Relaxed structures from a DFT study of the reaction O-GaCl2* + H2O → O-GaCl(OH)* + HCl (co-reactant's ligand exchange; following O-H* + GaCl3 → O-GaCl2* + HCl; the grafted Ga is bonded to one O and one OH of the surface) on hydroxylated bixbyite In2O3(111), with 3.4 bridging OH per nm²

They can include metastable forms and reference structures, such as a clean host or a free molecule. Learned potentials proposed many of the starting structures, and made any amorphous part.

A slab (Cl2GaH13In48O79), relaxed in r2SCAN+rVV10 with the first 49 atoms held:
143
Lattice="14.3236 0 0 -7.1618 12.4046 0 0 0 25" pbc="T T F"
H 4.276 0.312 6.001
H 11.913 3.546 6
H 5.291 8.563 6
H 0.086 6.326 6.257
H -1.729 9.163 6.256
H 1.632 9.319 6.257
O 4.125 0.157 6.938
O 12.12 3.493 6.937
O 5.232 8.755 6.94
O -0.043 6.332 7.211
O 1.694 9.202 7.211
O -1.659 9.272 7.21
O 3.449 5.996 7.622
O -3.697 6.417 7.621
O 0.241 12.394 7.621
O 8.838 3.029 7.812
O 5.363 3.233 7.812
O 7.277 6.14 7.812
O 10.528 0.131 7.859
O 2.008 3.218 7.858
O 8.942 9.053 7.859
In -1.904 5.331 8.169
In 3.492 8.091 8.17
In -1.595 11.385 8.169
In 3.666 1.933 8.328
In 7.031 1.986 8.265
In 10.812 2.209 8.328
In 9.084 5.096 8.264
In 5.364 5.319 8.264
In 7 8.26 8.328
In -0.003 8.269 8.389
In 1.7 5.216 8.525
In -3.497 8.32 8.525
In 1.79 11.269 8.525
In 0.347 2.245 8.673
In -5.394 10.978 8.673
In 5.04 11.583 8.672
O 1.87 0.644 8.817
O 12.826 1.298 8.816
O 6.782 10.46 8.818
O -0.257 4.351 9.133
O 3.517 10.007 9.134
O -3.268 10.448 9.133
O 5.279 0.783 9.196
O 11.002 4.181 9.196
O 5.197 7.437 9.195
O -1.653 7.294 9.305
O 1.667 7.327 9.305
O -0.021 10.185 9.306
O 7.326 2.239 10.331
O 5.454 4.939 10.326
O 8.727 5.185 10.341
O 10.544 1.831 10.55
O 3.473 2.356 10.52
O 7.452 8.206 10.522
O 1.94 4.893 10.685
O -3.905 8.273 10.689
O 1.96 11.647 10.714
O 0.302 2.032 10.837
O -5.555 11.141 10.836
O 5.255 11.646 10.846
In 12.556 1.354 11.135
In 2.054 0.872 11.164
In 5.381 1.32 11.18
In 10.502 4.032 11.211
In 5.57 7.074 11.209
In 6.891 10.181 11.166
In 0.005 4.153 11.308
In -3.581 10.334 11.308
In 3.573 10.319 11.326
In 7.161 4.12 11.367
In 8.762 1.182 11.518
In 3.812 4.235 11.461
In 1.787 6.941 11.463
In 8.907 6.977 11.464
In -2.059 7.387 11.457
In 0.269 10.473 11.456
O -0.285 6.263 11.776
O 1.879 9.032 11.804
O -1.605 9.534 11.772
O -1.921 3.392 11.932
O -3.265 12.391 11.949
O 5.199 9.043 11.953
O 6.851 0.074 12.059
O 10.845 5.913 12.13
O 3.765 6.422 12.115
O 5.598 3.043 12.386
O 8.888 3.248 12.391
O 7.002 6.018 12.374
O 1.639 0.986 13.297
O 12.697 0.958 13.256
O 7.235 10.462 13.279
O 0.282 3.969 13.477
O 3.314 4.082 13.461
O 9.04 7.464 13.465
O -3.885 10.187 13.47
O 3.582 10.668 13.502
O 9.049 0.725 13.644
O 1.492 7.008 13.819
O -1.857 7.622 13.791
O 0.334 10.299 13.798
In -0.331 6.048 13.964
In 2.083 9.108 14.022
In -1.79 9.68 13.956
In -1.654 3.078 14.099
In 5.397 9.422 14.13
In -3.738 12.342 14.109
In 7.088 0.082 14.171
In -7.145 12.378 14.215
In 10.972 0.204 14.328
In 3.51 6.066 14.321
In 10.663 6.337 14.33
In 1.878 2.941 14.48
In 8.942 2.951 14.472
In 5.188 3.192 14.454
In 7.285 6.284 14.452
In 8.764 9.281 14.462
O 3.837 8.119 14.725
O -1.989 5.067 14.777
O -1.868 11.611 14.791
O 7.008 2.124 14.889
O 10.896 2.284 14.941
O 8.956 5.032 14.887
O 5.474 5.237 14.889
O 3.659 1.841 15.032
O 6.944 8.286 15.034
O 5.578 11.388 15.323
O 0.006 1.948 15.363
O -5.464 11.408 15.394
O 2.181 4.793 15.687
O -4.072 8.128 15.679
H -0.18 1.855 16.31
O 1.979 9.622 16.26
H -5.441 11.544 16.349
H 2.208 10.555 16.449
O 3.248 12.112 16.499
H 2.294 4.787 16.641
H -4.166 8.016 16.63
H 2.747 9.127 16.597
H 10.155 0.533 16.929
Ga 4.983 11.509 17.039
Cl 4.765 9.618 18.037
Cl 13.173 0.651 18.164

A slab (Cl2GaH13In48O79), relaxed in r2SCAN+rVV10 with the first 49 atoms held:
143
Lattice="14.3236 0 0 -7.1618 12.4046 0 0 0 25" pbc="T T F"
H 4.276 0.312 6.001
H 11.913 3.546 6
H 5.291 8.563 6
H 0.086 6.326 6.257
H -1.729 9.163 6.256
H 1.632 9.319 6.257
O 4.125 0.157 6.938
O 12.12 3.493 6.937
O 5.232 8.755 6.94
O -0.043 6.332 7.211
O 1.694 9.202 7.211
O -1.659 9.272 7.21
O 3.449 5.996 7.622
O -3.697 6.417 7.621
O 0.241 12.394 7.621
O 8.838 3.029 7.812
O 5.363 3.233 7.812
O 7.277 6.14 7.812
O 10.528 0.131 7.859
O 2.008 3.218 7.858
O 8.942 9.053 7.859
In -1.904 5.331 8.169
In 3.492 8.091 8.17
In -1.595 11.385 8.169
In 3.666 1.933 8.328
In 7.031 1.986 8.265
In 10.812 2.209 8.328
In 9.084 5.096 8.264
In 5.364 5.319 8.264
In 7 8.26 8.328
In -0.003 8.269 8.389
In 1.7 5.216 8.525
In -3.497 8.32 8.525
In 1.79 11.269 8.525
In 0.347 2.245 8.673
In -5.394 10.978 8.673
In 5.04 11.583 8.672
O 1.87 0.644 8.817
O 12.826 1.298 8.816
O 6.782 10.46 8.818
O -0.257 4.351 9.133
O 3.517 10.007 9.134
O -3.268 10.448 9.133
O 5.279 0.783 9.196
O 11.002 4.181 9.196
O 5.197 7.437 9.195
O -1.653 7.294 9.305
O 1.667 7.327 9.305
O -0.021 10.185 9.306
O 7.326 2.224 10.338
O 5.452 4.943 10.325
O 8.724 5.187 10.338
O 3.479 2.349 10.52
O 7.448 8.209 10.526
O 10.541 1.831 10.553
O 1.945 4.885 10.682
O -3.907 8.272 10.688
O 1.955 11.65 10.713
O 0.304 2.031 10.836
O -5.558 11.141 10.836
O 5.256 11.65 10.847
In 12.555 1.361 11.129
In 2.06 0.871 11.164
In 5.401 1.297 11.196
In 10.499 4.034 11.21
In 5.566 7.076 11.212
In 6.889 10.182 11.172
In 0.007 4.15 11.304
In -3.586 10.331 11.31
In 3.575 10.325 11.312
In 7.159 4.118 11.362
In 1.786 6.925 11.448
In 8.759 1.18 11.539
In 3.817 4.225 11.461
In 8.903 6.977 11.465
In -2.063 7.389 11.456
In 0.263 10.485 11.459
O -0.291 6.259 11.766
O 1.879 9.027 11.765
O -1.603 9.538 11.775
O -1.922 3.4 11.928
O -3.261 12.384 11.945
O 5.19 9.047 11.964
O 6.868 0.064 12.131
O 10.838 5.916 12.132
O 3.763 6.425 12.121
O 5.593 3.044 12.375
O 8.885 3.26 12.389
O 7 6.018 12.371
O 1.648 0.981 13.296
O 12.712 0.976 13.252
O 7.224 10.468 13.284
O 0.284 3.97 13.474
O 3.315 4.081 13.461
O 9.027 7.471 13.465
O -3.894 10.185 13.466
O 3.563 10.677 13.493
O 9.082 0.752 13.645
O 1.489 6.987 13.79
O -1.865 7.622 13.782
O 0.358 10.232 13.834
In 2.09 9.076 13.935
In -0.34 6.048 13.951
In -1.796 9.678 13.958
In -1.645 3.095 14.094
In 5.376 9.44 14.15
In -3.724 12.34 14.108
In -7.139 12.381 14.22
In 7.159 0.049 14.293
In 10.995 0.219 14.296
In 3.498 6.067 14.329
In 10.655 6.344 14.33
In 5.196 3.198 14.445
In 7.278 6.292 14.449
In 1.885 2.936 14.477
In 8.938 2.967 14.469
In 8.753 9.288 14.462
O 3.78 8.153 14.735
O -1.989 5.079 14.781
O -1.866 11.597 14.786
O 7.01 2.157 14.894
O 10.909 2.328 14.947
O 8.952 5.048 14.892
O 5.46 5.255 14.888
O 3.668 1.843 15.032
O 6.923 8.292 15.03
O 5.553 11.4 15.315
O 0.018 1.953 15.36
O -5.47 11.407 15.397
O 2.176 4.799 15.68
O -4.079 8.135 15.678
H -0.129 1.844 16.313
H -5.474 11.543 16.352
O 0.809 11.952 16.372
O 10.562 0.144 16.564
H 10.689 1.11 16.617
H 2.28 4.802 16.636
H -4.167 8.024 16.629
H 1.755 12.184 16.564
Ga 4.975 11.587 17.046
H 0.27 12.383 17.044
Cl 4.384 9.768 17.984
Cl 13.494 0.487 18.146

A slab (Cl2GaH13In48O79), relaxed in r2SCAN+rVV10 with the first 49 atoms held:
143
Lattice="14.3236 0 0 -7.1618 12.4046 0 0 0 25" pbc="T T F"
H 4.276 0.312 6.001
H 11.913 3.546 6
H 5.291 8.563 6
H 0.086 6.326 6.257
H -1.729 9.163 6.256
H 1.632 9.319 6.257
O 4.125 0.157 6.938
O 12.12 3.493 6.937
O 5.232 8.755 6.94
O -0.043 6.332 7.211
O 1.694 9.202 7.211
O -1.659 9.272 7.21
O 3.449 5.996 7.622
O -3.697 6.417 7.621
O 0.241 12.394 7.621
O 8.838 3.029 7.812
O 5.363 3.233 7.812
O 7.277 6.14 7.812
O 10.528 0.131 7.859
O 2.008 3.218 7.858
O 8.942 9.053 7.859
In -1.904 5.331 8.169
In 3.492 8.091 8.17
In -1.595 11.385 8.169
In 3.666 1.933 8.328
In 7.031 1.986 8.265
In 10.812 2.209 8.328
In 9.084 5.096 8.264
In 5.364 5.319 8.264
In 7 8.26 8.328
In -0.003 8.269 8.389
In 1.7 5.216 8.525
In -3.497 8.32 8.525
In 1.79 11.269 8.525
In 0.347 2.245 8.673
In -5.394 10.978 8.673
In 5.04 11.583 8.672
O 1.87 0.644 8.817
O 12.826 1.298 8.816
O 6.782 10.46 8.818
O -0.257 4.351 9.133
O 3.517 10.007 9.134
O -3.268 10.448 9.133
O 5.279 0.783 9.196
O 11.002 4.181 9.196
O 5.197 7.437 9.195
O -1.653 7.294 9.305
O 1.667 7.327 9.305
O -0.021 10.185 9.306
O 7.321 2.222 10.341
O 5.449 4.94 10.328
O 8.723 5.186 10.337
O 3.479 2.352 10.524
O 7.451 8.208 10.523
O 10.539 1.831 10.554
O 1.943 4.888 10.682
O -3.901 8.274 10.69
O 1.951 11.653 10.71
O 0.302 2.029 10.837
O -5.553 11.142 10.834
O 5.26 11.648 10.84
In 12.552 1.354 11.143
In 2.054 0.872 11.168
In 5.393 1.304 11.193
In 10.501 4.032 11.211
In 5.567 7.08 11.213
In 6.892 10.182 11.171
In 0.005 4.148 11.306
In -3.582 10.334 11.309
In 3.578 10.332 11.313
In 7.158 4.12 11.363
In 0.262 10.477 11.439
In 8.762 1.183 11.538
In 3.812 4.23 11.464
In 1.783 6.932 11.453
In 8.905 6.978 11.464
In -2.061 7.385 11.457
O -0.288 6.26 11.769
O 1.863 9.037 11.777
O -1.596 9.538 11.789
O -1.921 3.396 11.926
O -3.263 12.389 11.949
O 5.194 9.047 11.961
O 6.854 0.046 12.111
O 10.838 5.915 12.128
O 3.759 6.432 12.121
O 5.602 3.037 12.391
O 8.881 3.262 12.39
O 7 6.019 12.371
O 1.642 0.986 13.303
O 12.687 0.958 13.261
O 7.235 10.475 13.275
O 0.284 3.967 13.472
O 3.31 4.089 13.465
O 9.037 7.476 13.461
O -3.89 10.189 13.464
O 3.565 10.689 13.466
O 9.038 0.757 13.652
O 1.489 7.002 13.797
O -1.861 7.616 13.782
In 2.107 9.099 13.947
O 0.356 10.233 13.909
In -0.334 6.04 13.955
In -1.811 9.668 13.969
In -1.651 3.078 14.096
In 5.382 9.459 14.147
In -3.735 12.344 14.109
In 7.153 0.006 14.241
In 7.167 12.384 14.228
In 3.492 6.085 14.332
In -3.664 6.347 14.329
In 10.954 0.214 14.361
In 5.176 3.225 14.449
In 7.277 6.302 14.447
In 1.877 2.938 14.486
In 8.956 2.986 14.472
In 8.752 9.294 14.456
O 3.789 8.167 14.742
O -1.99 5.072 14.772
O -1.871 11.596 14.8
O 7.005 2.207 14.948
O 10.896 2.312 14.914
O 8.952 5.062 14.89
O 5.452 5.275 14.881
O 3.671 1.845 15.037
O 6.927 8.298 15.02
O 5.576 11.383 15.324
O 0.01 1.955 15.362
O -5.461 11.409 15.394
O 2.175 4.802 15.681
O -4.061 8.154 15.67
H 7.261 1.246 16.253
H -0.202 1.847 16.304
H -5.459 11.533 16.351
O 3.23 11.911 16.364
O 7.557 0.32 16.542
H 2.244 4.826 16.639
H -4.169 8.033 16.618
H 2.511 12.313 16.865
Ga 4.92 11.461 17.043
H -0.363 12.325 16.986
Cl 13.069 0.706 18.085
Cl 4.908 9.619 18.122

A slab (ClGaH12In48O79), relaxed in r2SCAN+rVV10 with the first 49 atoms held:
141
Lattice="14.3236 0 0 -7.1618 12.4046 0 0 0 25" pbc="T T F"
H 4.276 0.312 6.001
H 11.913 3.546 6
H 5.291 8.563 6
H 0.086 6.326 6.257
H -1.729 9.163 6.256
H 1.632 9.319 6.257
O 4.125 0.157 6.938
O 12.12 3.493 6.937
O 5.232 8.755 6.94
O -0.043 6.332 7.211
O 1.694 9.202 7.211
O -1.659 9.272 7.21
O 3.449 5.996 7.622
O -3.697 6.417 7.621
O 0.241 12.394 7.621
O 8.838 3.029 7.812
O 5.363 3.233 7.812
O 7.277 6.14 7.812
O 10.528 0.131 7.859
O 2.008 3.218 7.858
O 8.942 9.053 7.859
In -1.904 5.331 8.169
In 3.492 8.091 8.17
In -1.595 11.385 8.169
In 3.666 1.933 8.328
In 7.031 1.986 8.265
In 10.812 2.209 8.328
In 9.084 5.096 8.264
In 5.364 5.319 8.264
In 7 8.26 8.328
In -0.003 8.269 8.389
In 1.7 5.216 8.525
In -3.497 8.32 8.525
In 1.79 11.269 8.525
In 0.347 2.245 8.673
In -5.394 10.978 8.673
In 5.04 11.583 8.672
O 1.87 0.644 8.817
O 12.826 1.298 8.816
O 6.782 10.46 8.818
O -0.257 4.351 9.133
O 3.517 10.007 9.134
O -3.268 10.448 9.133
O 5.279 0.783 9.196
O 11.002 4.181 9.196
O 5.197 7.437 9.195
O -1.653 7.294 9.305
O 1.667 7.327 9.305
O -0.021 10.185 9.306
O 7.323 2.228 10.338
O 5.446 4.941 10.329
O 8.724 5.185 10.34
O 10.54 1.831 10.55
O 3.476 2.354 10.52
O 7.449 8.205 10.523
O 1.942 4.888 10.683
O -3.9 8.276 10.693
O 1.958 11.652 10.713
O 0.3 2.03 10.836
O -5.551 11.14 10.833
O 5.259 11.646 10.842
In 12.55 1.356 11.14
In 2.056 0.871 11.162
In 5.387 1.313 11.186
In 10.501 4.032 11.213
In 5.564 7.078 11.213
In 6.893 10.179 11.169
In 0.003 4.147 11.307
In -3.579 10.335 11.313
In 3.579 10.332 11.319
In 7.156 4.12 11.364
In 0.266 10.481 11.44
In 8.765 1.183 11.533
In 3.81 4.23 11.47
In 1.781 6.93 11.453
In 8.905 6.978 11.465
In -2.061 7.388 11.46
O -0.29 6.26 11.769
O 1.865 9.037 11.779
O -1.589 9.54 11.789
O -1.922 3.396 11.931
O -3.259 12.389 11.949
O 5.19 9.046 11.965
O 6.855 0.056 12.085
O 10.838 5.915 12.131
O 3.758 6.431 12.126
O 5.592 3.042 12.386
O 8.881 3.251 12.389
O 6.997 6.018 12.371
O 1.644 0.985 13.288
O 12.676 0.957 13.254
O 7.246 10.461 13.267
O 0.28 3.971 13.474
O 3.303 4.082 13.469
O 9.034 7.47 13.463
O -3.878 10.186 13.471
O 3.563 10.68 13.493
O 9.047 0.729 13.657
O 1.485 7.001 13.797
O -1.86 7.622 13.786
In 2.099 9.091 13.947
O 0.366 10.265 13.911
In -0.339 6.041 13.957
In -1.789 9.676 13.97
In -1.649 3.076 14.106
In -3.739 12.342 14.11
In 7.103 0.084 14.204
In 5.384 9.447 14.152
In -7.15 12.382 14.201
In 3.49 6.074 14.335
In 10.655 6.339 14.331
In 10.968 0.209 14.364
In 7.274 6.292 14.449
In 1.864 2.934 14.492
In 8.931 2.965 14.473
In 5.175 3.199 14.454
In 8.755 9.289 14.458
O -1.993 5.074 14.779
O 3.784 8.159 14.753
O -1.86 11.611 14.786
O 6.997 2.137 14.887
O 10.884 2.327 14.92
O 8.941 5.046 14.889
O 5.454 5.252 14.884
O 3.653 1.841 15.037
O 6.927 8.288 15.026
O -0.005 1.946 15.348
O 5.596 11.362 15.299
O -5.459 11.409 15.383
O 2.166 4.805 15.684
O -4.075 8.135 15.677
H -0.224 1.73 16.282
H -5.466 11.555 16.336
O 3.432 12.359 16.541
H 2.252 4.822 16.641
H -4.177 8.021 16.626
H 10.467 0.865 16.838
Ga 5.139 11.701 17.047
O 13.388 0.674 17.56
Cl 5.036 10.046 18.396
H 13.553 0.709 18.505

A slab (ClGaH12In48O79), relaxed in r2SCAN+rVV10 with the first 49 atoms held:
141
Lattice="14.3236 0 0 -7.1618 12.4046 0 0 0 25" pbc="T T F"
H 4.276 0.312 6.001
H 11.913 3.546 6
H 5.291 8.563 6
H 0.086 6.326 6.257
H -1.729 9.163 6.256
H 1.632 9.319 6.257
O 4.125 0.157 6.938
O 12.12 3.493 6.937
O 5.232 8.755 6.94
O -0.043 6.332 7.211
O 1.694 9.202 7.211
O -1.659 9.272 7.21
O 3.449 5.996 7.622
O -3.697 6.417 7.621
O 0.241 12.394 7.621
O 8.838 3.029 7.812
O 5.363 3.233 7.812
O 7.277 6.14 7.812
O 10.528 0.131 7.859
O 2.008 3.218 7.858
O 8.942 9.053 7.859
In -1.904 5.331 8.169
In 3.492 8.091 8.17
In -1.595 11.385 8.169
In 3.666 1.933 8.328
In 7.031 1.986 8.265
In 10.812 2.209 8.328
In 9.084 5.096 8.264
In 5.364 5.319 8.264
In 7 8.26 8.328
In -0.003 8.269 8.389
In 1.7 5.216 8.525
In -3.497 8.32 8.525
In 1.79 11.269 8.525
In 0.347 2.245 8.673
In -5.394 10.978 8.673
In 5.04 11.583 8.672
O 1.87 0.644 8.817
O 12.826 1.298 8.816
O 6.782 10.46 8.818
O -0.257 4.351 9.133
O 3.517 10.007 9.134
O -3.268 10.448 9.133
O 5.279 0.783 9.196
O 11.002 4.181 9.196
O 5.197 7.437 9.195
O -1.653 7.294 9.305
O 1.667 7.327 9.305
O -0.021 10.185 9.306
O 7.32 2.229 10.338
O 5.443 4.942 10.33
O 8.723 5.185 10.339
O 3.473 2.353 10.523
O 7.45 8.204 10.521
O 10.542 1.83 10.55
O 1.944 4.891 10.686
O -3.9 8.276 10.693
O 1.951 11.653 10.707
O 0.301 2.032 10.837
O -5.549 11.141 10.83
O 5.258 11.647 10.843
In 12.552 1.355 11.143
In 2.052 0.871 11.171
In 5.383 1.311 11.187
In 10.5 4.032 11.212
In 5.567 7.072 11.211
In 6.896 10.18 11.16
In 0.005 4.148 11.309
In -3.58 10.335 11.315
In 3.57 10.333 11.311
In 7.157 4.118 11.366
In 0.262 10.482 11.441
In 8.763 1.184 11.531
In 3.81 4.229 11.473
In 1.784 6.931 11.455
In 8.907 6.977 11.464
In -2.059 7.387 11.461
O -0.286 6.259 11.776
O 1.858 9.034 11.78
O -1.593 9.539 11.79
O -1.922 3.397 11.927
O 5.187 9.043 11.949
O -3.266 12.391 11.954
O 6.851 0.055 12.085
O 10.842 5.915 12.13
O 3.761 6.44 12.14
O 5.589 3.044 12.386
O 8.882 3.254 12.389
O 6.999 6.016 12.371
O 1.63 0.977 13.304
O 12.689 0.964 13.261
O 7.256 10.458 13.254
O 0.276 3.963 13.482
O 3.301 4.088 13.471
O 9.038 7.466 13.462
O -3.88 10.186 13.474
O 3.544 10.674 13.466
O 9.047 0.733 13.646
O 1.492 7.005 13.807
O -1.856 7.621 13.789
O 0.361 10.266 13.907
In -0.335 6.042 13.963
In 2.096 9.099 13.952
In -1.792 9.676 13.973
In -1.661 3.078 14.098
In 5.389 9.443 14.106
In -3.744 12.338 14.117
In 7.107 0.081 14.206
In 7.162 12.365 14.225
In 3.491 6.079 14.345
In 10.657 6.338 14.333
In 10.965 0.204 14.361
In 7.278 6.285 14.448
In 1.869 2.933 14.489
In 8.935 2.957 14.475
In 5.177 3.199 14.456
In 8.754 9.283 14.456
O -1.992 5.072 14.778
O 3.784 8.179 14.808
O -1.862 11.612 14.785
O 6.998 2.136 14.884
O 10.888 2.313 14.924
O 8.944 5.04 14.885
O 5.452 5.254 14.884
O 3.653 1.841 15.032
O 6.917 8.282 15.005
O 5.553 11.338 15.253
O 0.002 1.934 15.381
O -5.474 11.394 15.394
O 2.167 4.805 15.687
O -4.079 8.131 15.675
H -0.17 1.825 16.328
H -5.49 11.518 16.351
O 3.274 12.164 16.453
H 2.249 4.827 16.645
H -4.164 8.027 16.627
H 4.286 8.99 16.818
H 10.327 0.603 16.908
Ga 4.865 11.24 16.976
O 4.525 9.588 17.542
Cl 13.239 0.168 18.201

A slab (ClGaH12In48O79), relaxed in r2SCAN+rVV10 with the first 49 atoms held:
141
Lattice="14.3236 0 0 -7.1618 12.4046 0 0 0 25" pbc="T T F"
H 4.276 0.312 6.001
H 11.913 3.546 6
H 5.291 8.563 6
H 0.086 6.326 6.257
H -1.729 9.163 6.256
H 1.632 9.319 6.257
O 4.125 0.157 6.938
O 12.12 3.493 6.937
O 5.232 8.755 6.94
O -0.043 6.332 7.211
O 1.694 9.202 7.211
O -1.659 9.272 7.21
O 3.449 5.996 7.622
O -3.697 6.417 7.621
O 0.241 12.394 7.621
O 8.838 3.029 7.812
O 5.363 3.233 7.812
O 7.277 6.14 7.812
O 10.528 0.131 7.859
O 2.008 3.218 7.858
O 8.942 9.053 7.859
In -1.904 5.331 8.169
In 3.492 8.091 8.17
In -1.595 11.385 8.169
In 3.666 1.933 8.328
In 7.031 1.986 8.265
In 10.812 2.209 8.328
In 9.084 5.096 8.264
In 5.364 5.319 8.264
In 7 8.26 8.328
In -0.003 8.269 8.389
In 1.7 5.216 8.525
In -3.497 8.32 8.525
In 1.79 11.269 8.525
In 0.347 2.245 8.673
In -5.394 10.978 8.673
In 5.04 11.583 8.672
O 1.87 0.644 8.817
O 12.826 1.298 8.816
O 6.782 10.46 8.818
O -0.257 4.351 9.133
O 3.517 10.007 9.134
O -3.268 10.448 9.133
O 5.279 0.783 9.196
O 11.002 4.181 9.196
O 5.197 7.437 9.195
O -1.653 7.294 9.305
O 1.667 7.327 9.305
O -0.021 10.185 9.306
O 7.322 2.232 10.338
O 5.447 4.94 10.33
O 8.724 5.185 10.341
O 10.539 1.833 10.545
O 3.475 2.355 10.523
O 7.451 8.207 10.523
O 1.944 4.89 10.683
O -3.9 8.276 10.693
O 1.958 11.651 10.712
O 0.3 2.03 10.835
O -5.553 11.139 10.836
O 5.259 11.645 10.84
In 12.549 1.355 11.132
In 2.053 0.871 11.166
In 5.383 1.314 11.186
In 10.5 4.036 11.212
In 5.566 7.078 11.215
In 6.892 10.179 11.175
In 0.005 4.149 11.306
In -3.58 10.334 11.313
In 3.581 10.323 11.313
In 7.158 4.12 11.37
In 0.267 10.479 11.44
In 8.764 1.185 11.525
In 3.811 4.231 11.472
In 1.782 6.93 11.455
In 8.905 6.979 11.466
In -2.06 7.388 11.459
O -0.29 6.261 11.769
O 1.863 9.036 11.78
O -1.591 9.538 11.791
O -1.924 3.397 11.926
O -3.262 12.389 11.95
O 5.195 9.043 11.967
O 6.853 0.056 12.079
O 10.837 5.919 12.131
O 3.759 6.432 12.128
O 5.597 3.039 12.391
O 8.889 3.252 12.397
O 6.999 6.018 12.373
O 12.661 0.96 13.242
O 1.638 0.984 13.293
O 7.231 10.472 13.281
O 0.285 3.973 13.467
O 3.308 4.085 13.473
O 9.032 7.47 13.467
O -3.881 10.183 13.471
O 3.568 10.671 13.473
O 9.045 0.742 13.647
O 1.484 7.004 13.799
O -1.858 7.618 13.793
O 0.366 10.271 13.906
In -0.338 6.036 13.957
In 2.099 9.097 13.952
In -1.792 9.674 13.971
In -1.649 3.064 14.091
In -3.745 12.341 14.111
In 7.099 0.084 14.195
In 5.379 9.462 14.164
In 7.16 12.395 14.21
In 10.95 0.191 14.348
In 3.493 6.078 14.337
In 10.656 6.339 14.332
In 1.867 2.939 14.496
In 8.948 2.955 14.483
In 5.18 3.198 14.459
In 7.277 6.292 14.45
In 8.751 9.29 14.463
O -1.998 5.058 14.767
O 3.784 8.165 14.759
O -1.863 11.609 14.783
O 7.006 2.132 14.896
O 8.947 5.038 14.887
O 5.458 5.252 14.885
O 3.656 1.84 15.033
O 10.902 2.287 14.985
O 6.922 8.291 15.025
O -0.003 1.953 15.339
O 5.567 11.417 15.318
O -5.461 11.406 15.388
O 2.165 4.809 15.682
O -4.077 8.135 15.677
H -0.364 1.792 16.245
H -5.433 11.523 16.344
O 3.205 11.962 16.416
H 2.234 4.828 16.641
H -4.174 8.023 16.627
H 9.817 0.168 16.918
H 11.993 1.772 16.945
Ga 5.011 11.867 17.029
O 12.669 1.197 17.338
Cl 5.482 10.452 18.545

A slab (ClGaH12In48O79), relaxed in r2SCAN+rVV10 with the first 49 atoms held:
141
Lattice="14.3236 0 0 -7.1618 12.4046 0 0 0 25" pbc="T T F"
H 4.276 0.312 6.001
H 11.913 3.546 6
H 5.291 8.563 6
H 0.086 6.326 6.257
H -1.729 9.163 6.256
H 1.632 9.319 6.257
O 4.125 0.157 6.938
O 12.12 3.493 6.937
O 5.232 8.755 6.94
O -0.043 6.332 7.211
O 1.694 9.202 7.21
O -1.659 9.272 7.21
O 3.449 5.996 7.622
O -3.696 6.416 7.621
O 0.241 12.394 7.621
O 8.838 3.029 7.812
O 5.363 3.233 7.812
O 7.277 6.14 7.812
O 10.528 0.13 7.859
O 2.008 3.218 7.858
O 8.942 9.052 7.859
In -1.904 5.331 8.169
In 3.492 8.091 8.17
In -1.595 11.385 8.169
In 3.666 1.933 8.328
In 7.031 1.986 8.265
In 10.812 2.209 8.328
In 9.084 5.096 8.264
In 5.364 5.319 8.264
In 7 8.26 8.328
In -0.003 8.269 8.389
In 1.7 5.216 8.525
In -3.497 8.32 8.525
In 1.79 11.269 8.525
In 0.347 2.245 8.673
In -5.394 10.978 8.673
In 5.04 11.583 8.672
O 1.87 0.644 8.817
O 12.826 1.298 8.816
O 6.782 10.46 8.818
O -0.257 4.351 9.133
O 3.517 10.007 9.134
O -3.268 10.448 9.133
O 5.279 0.783 9.196
O 11.002 4.181 9.196
O 5.198 7.437 9.195
O -1.653 7.294 9.305
O 1.667 7.327 9.305
O -0.021 10.185 9.306
O 7.323 2.228 10.338
O 5.445 4.941 10.328
O 8.724 5.186 10.339
O 10.54 1.831 10.55
O 3.476 2.354 10.52
O 7.449 8.206 10.523
O 1.941 4.889 10.684
O -3.901 8.276 10.692
O 1.958 11.652 10.713
O 0.3 2.03 10.836
O -5.55 11.14 10.833
O 5.259 11.647 10.842
In 12.551 1.356 11.14
In 2.056 0.871 11.162
In 5.387 1.313 11.186
In 10.501 4.032 11.213
In 5.564 7.078 11.213
In 6.893 10.179 11.169
In 0.003 4.148 11.308
In -3.578 10.335 11.312
In 3.579 10.332 11.319
In 7.156 4.12 11.364
In 0.266 10.481 11.441
In 8.766 1.184 11.533
In 3.809 4.23 11.47
In 1.781 6.93 11.453
In 8.904 6.978 11.465
In -2.061 7.387 11.459
O -0.29 6.261 11.77
O 1.865 9.037 11.779
O -1.59 9.539 11.789
O -1.922 3.396 11.93
O -3.259 12.388 11.948
O 5.189 9.046 11.965
O 6.855 0.056 12.085
O 10.838 5.915 12.131
O 3.758 6.431 12.126
O 5.592 3.042 12.386
O 8.881 3.252 12.389
O 6.997 6.018 12.371
O 1.644 0.984 13.289
O 12.677 0.958 13.254
O 7.246 10.461 13.267
O 0.28 3.971 13.475
O 3.302 4.082 13.469
O 9.034 7.47 13.463
O -3.878 10.186 13.471
O 3.562 10.681 13.492
O 9.048 0.729 13.657
O 1.485 7.001 13.797
O -1.86 7.622 13.788
In 2.099 9.092 13.946
O 0.366 10.266 13.909
In -0.339 6.042 13.958
In -1.79 9.676 13.97
In -1.65 3.077 14.105
In -3.739 12.342 14.11
In 7.104 0.083 14.203
In 5.384 9.447 14.152
In 7.173 12.382 14.202
In 3.49 6.074 14.334
In 10.655 6.34 14.331
In 10.969 0.209 14.364
In 7.274 6.293 14.448
In 1.865 2.933 14.492
In 8.931 2.965 14.473
In 5.175 3.199 14.454
In 8.756 9.289 14.458
O -1.993 5.074 14.778
O 3.784 8.159 14.752
O -1.86 11.611 14.786
O 6.998 2.137 14.886
O 10.884 2.327 14.92
O 8.941 5.046 14.889
O 5.454 5.252 14.883
O 3.653 1.84 15.036
O 6.927 8.289 15.026
O -0.004 1.944 15.35
O 5.593 11.363 15.297
O -5.46 11.405 15.384
O 2.167 4.804 15.685
O -4.076 8.136 15.678
H -0.219 1.733 16.285
H -5.469 11.548 16.338
O 3.431 12.355 16.541
H 2.255 4.82 16.642
H -4.186 8.016 16.626
H 10.461 0.857 16.847
Ga 5.137 11.696 17.046
O 13.384 0.665 17.57
Cl 5.037 10.027 18.38
H 13.574 0.67 18.511
